Calculated properties

## gaseous ReO3(OH), name: hydroxotrioxorhenium
ωB97X-D3(BJ) results
Hirshfeld charge on the Re atom: 0.94 e
Hirshfeld charge on each lone O on the central Re: -0.29 e
Hirshfeld charge on the hydroxo ligand: -0.07 e

## gaseous ReCl4, name: rhenium tetrachloride
ωB97X-D3(BJ) results
Hirshfeld charge on the Re atom: 0.44 e
Hirshfeld charge on each Cl atom: -0.11 e
Hirshfeld spin population on the Re atom: 2.24
Hirshfeld spin population on each Cl atom: 0.19

## gaseous ReO3Cl⁻, doublet, anion of: chlorotrioxorhenium
ωB97X-D3(BJ) results
Hirshfeld charge on the Re atom: 0.57 e
least positive Hirshfeld charge on one O atom: -0.45 e
most positive Hirshfeld charge on one O atom: -0.41 e
Hirshfeld charge on the Cl atom: -0.30 e
Hirshfeld spin population on the Re atom: 0.60
lowest Hirshfeld spin population on one O atom: 0.01

## gaseous ReO2Me, name: methyldioxorhenium
ωB97X-D3(BJ) results
Hirshfeld charge on the Re atom: 0.58 e
Hirshfeld charge on each O atom: -0.29 e
Hirshfeld charge on the methyl ligand: -0.01 e

## gaseous ReS2⁻, triplet, anion of: rhenium disulfide
ωB97X-D3(BJ) results
Hirshfeld charge on the Re atom: -0.11 e
Hirshfeld charge on each S atom: -0.44 e
Hirshfeld spin population on the Re atom: 2.05
Hirshfeld spin population on each S atom: -0.03